First-principles data

H/diamond(111), neutral S atom on C's site, 0.88 nm² cell | r2SCAN+rVV10 (remark: a carrier lies partly on the slab's underside; its electronic state is in doubt) | Bader charge of S in layer 4 0.59 e | Bader charge of the S atom (in the eighth atomic layer) 0.56 e
Ga7AlAs8 [F-43m], S on As's site, an ordered alloy, on the 16e site with 1 Al + 3 Ga neighbours at a mean 2.45 Å | r2SCAN | Q_Bader(S), q = +1 -1.15 e
orthorhombic MgZnO2 [No. 26], S_O, an ordered alloy, on the 2a site with 2 Mg + 2 Zn neighbours at a mean 1.98 Å | r2SCAN (remark: this charge state isn't settled) | Q_Bader(S), q = +3 0.14 e
cubic Ga3AlP4 [No. 215], S_P, an ordered alloy | r2SCAN | Q_Bader(S), q = +1 -1.15 e